First-principles data

Formula	Symmetry	Method	Re(ε) at 633 nm	Absorptive part ε_2 of the complex permittivity for 633 nm light
Rh3SnH	Pm-3m	DFT (r2SCAN)	3.3	40